gamma-magnesium orthogermanate, Bi substitutional on Ge, 1 out of 8 / PBEsol / substitution energy E_sub: 3.24 eV
Sc4Hf3TaN8 [R-3m, no. 166], S substitutional on N (next to 3 Hf and 3 Sc), 1 out of 16 / MACE-MPA-0 (machine-learned potential) / substitution energy E_sub: 2.24 eV
BaAg2BiAs [P4/nmm], Sr substituting for Ba, 1 in 8 / rev-vdW-DF2 / substitution energy E_sub: 0.41 eV
Cd4HgSeTe4 [Cm, no. 8], vanadium substitutional on Cd (site 4 of 4), 1 out of 12 / LDA (remark: doubtful: it includes the strain energy of another functional's geometry) / substitution energy E_sub: 1.59 eV
6H-BaFeO3, Re substitutional on Fe (site 1 of 2), 1 out of 6 / r2SCAN / substitution energy E_sub: -1.72 eV
orthorhombic calcium zirconate [Pnma, no. 62], Ru substitutional on Zr, 1 out of 8 / LDA (remark: doubtful: it includes the strain energy of another functional's geometry) / substitution energy E_sub: 7.99 eV
monoclinic lanthanum tantalate [P21/c, no. 14], Sr substitutional on La, 1 out of 4 / r2SCAN+rVV10 / substitution energy E_sub: 4.19 eV
W4Ag [I4/m, no. 87], Cu substitutional on Ag, 1 out of 5 / LDA (remark: doubtful: it includes the strain energy of another functional's geometry) / substitution energy E_sub: -0.54 eV
FePt5 [P-62m, no. 189], Zn substitutional on Fe, 1 out of 6 / PBEsol / substitution energy E_sub: -0.38 eV
TiPtS4 [P-3m1, no. 164], Ga substitutional on Pt, 1 out of 6 / HSE06+D3(BJ) (remark: doubtful: it includes the strain energy of another functional's geometry) / substitution energy E_sub: 0.03 eV
Sr4IrO6 [R-3c, no. 167], Pb substitutional on Ir, 1 out of 4 / r2SCAN / substitution energy E_sub: 0.15 eV
Cu2CdSiS2Te2 [C2, no. 5], Br substitutional on Te, 1 out of 8 / r2SCAN / substitution energy E_sub: 0.66 eV
Y8CGe3Te4 [R-3m], Sb substituting for Ge, 1 in 6 / PBEsol / substitution energy E_sub: -0.52 eV
NaPd3Ge2 [Imma, no. 74], Au substitutional on Pd (site 2 of 2), 1 out of 18 / SevenNet-0 (machine-learned potential) / substitution energy E_sub: 0.78 eV
alpha-arsenic telluride, Zr substitutional on Te (site 1 of 3), 1 out of 18 / SCAN (remark: doubtful: it includes the strain energy of another functional's geometry) / substitution energy E_sub: -0.19 eV
rhombohedral double perovskite Ba2BiTaO6, Zr substitutional on Bi, 1 out of 4 / MACE-MPA-0 (machine-learned potential) / substitution energy E_sub: -5.40 eV
CdZn3Se4 [Cm], B substituting for Zn (site 1 of 3), 1 in 12 / r2SCAN+D4 / substitution energy E_sub: 3.77 eV
NaF3 [R-3m, no. 166], Cl substitutional on F (4-fold site), 1 out of 24 / SevenNet-0 (machine-learned potential) / substitution energy E_sub: -0.29 eV
Ta5W4Mo [P4/mmm, no. 123], Mn substitutional on Ta (site 3 of 3), 1 out of 20 / PBEsol / substitution energy E_sub: 0.79 eV
MgHfNiCu [F-43m, no. 216], Cd substitutional on Cu, 1 out of 8 / r2SCAN / substitution energy E_sub: 0.67 eV
MgLaAgIn [F-43m, no. 216], Pb substitutional on In, 1 out of 8 / PBEsol / substitution energy E_sub: 0.05 eV
NiAs-type palladium monotelluride, Hf substitutional on Pd, 1 out of 16 / PET-OMat-S (machine-learned potential) / substitution energy E_sub: -0.72 eV
PbZrO3 [Pbam], Sb substituting for Pb (8-fold site), 1 in 8 / PBEsol / substitution energy E_sub: 1.81 eV
BeCdSe2 [I-42d, no. 122], B substitutional on Be, 1 out of 8 / MACE-MPA-0 (machine-learned potential) / substitution energy E_sub: 2.71 eV
Co4NiCu [P-6, no. 174], Pd substitutional on Cu, 1 out of 6 / PET-OMat-S (machine-learned potential) / substitution energy E_sub: -0.12 eV
CaSc2Zr3N6 [P-1, no. 2], Ti substitutional on Zr (site 2 of 2), 1 out of 9 / r2SCAN / substitution energy E_sub: 0.58 eV
Co2AgS4 [I41/amd, no. 141], Bi substitutional on Ag, 1 out of 4 / PET-OMat-S (machine-learned potential) / substitution energy E_sub: 0.38 eV
Ba4La3YTe8 [R-3m], Ca substituting for Ba (site 1 of 2), 1 in 8 / PBEsol / substitution energy E_sub: 0.79 eV
3R beta-CuCNS [R3m], Br substituting for S, 1 in 8 / r2SCAN / substitution energy E_sub: 3.36 eV
RbH2SeI [Pmma, no. 51], K substitutional on Rb, 1 out of 8 / r2SCAN / substitution energy E_sub: 0.09 eV
YAgAl [P31m], Pb substituting for Ag (next to 6 Al and 3 Y), 1 in 9 / r2SCAN / substitution energy E_sub: 0.74 eV
orthorhombic copper cadmium germanium sulfide, Ga substitutional on Ge, 1 out of 4 / PBEsol / substitution energy E_sub: -0.59 eV